DFT results

| Compound | Symmetry | System | Method | Remark | Result |
|---|---|---|---|---|---|
| monoclinic hafnium dioxide | P2₁/c | Liᵢ-Al_Hf complex, charge +1, spin 1/2, about C1 symmetry, nucleus: Al with 5 O at 1.82 to 1.95 Å and 1 Li at 2.41 Å, part of the defect, 1.9 Å from the atom with the most spin | r2SCAN on HSE06 geometries | - | quadrupole coupling constant CQ(²⁷Al) 4.45 MHz; spin density integrated over the atom's Voronoi cell -0.005 electrons |
| GaN (0001) surface, 2×2, Ga adatoms, otherwise adsorbate-free | - | reaction B(C2H5)3(g) → B(C2H5)2* + C2H5* (dissociative adsorption; B(C2H5)2 goes to the Ga adatom and C2H5 to the Ga rest atom) at an adatom and the nearest rest atom (bare Ga and bare Ga), 1.05 nm² supercell | transition-state theory on rev-vdW-DF2//r2SCAN+rVV10 | r2SCAN+rVV10 missed its lab check on barriers | base-10 logarithm of the rate constant (s⁻¹) at 700 °C, with the adsorbed state as the initial state 9.7; base-10 logarithm of the rate constant (s⁻¹) at 900 °C, with the adsorbed state as the initial state 10.3; base-10 logarithm of the rate constant (s⁻¹) at 1100 °C, with the adsorbed state as the initial state 10.7 |
| substitutional N on the O site in amorphous Ga-Zn-O (Ga:Zn = 1:1) | - | for EF at the conduction band minimum and ½N₂ and ½O₂ reservoirs, at the oxygen site formerly bound to gallium at 1.85 and 1.89 Å and zinc at 1.97 Å | r2SCAN meta-GGA | a learned potential made the glass; not checked against measurements, and a related check on crystals missed; a single hole may be bound too weakly; one site in one model | defect formation energy E^f[X^q] for q = 0 4.55 eV |
| amorphous InGaO_x (In/Ga = 1/1) | - | O atom (bonded to 2 In and 1 Ga; 3.19 Å from the defect) at interstitial H (charge -1; as H on metal; nearest metals Ga at 1.7 Å, In at 1.8 Å, Ga at 2.7 Å, In at 3.1 Å and Ga at 3.3 Å) | HSE06 on r2SCAN geometries | such values missed their lab check; a learned potential made the glass; usually not the lowest form at this charge; includes a lasting rearrangement of the glass | ¹⁷O quadrupolar coupling constant C_Q 5.21 MHz |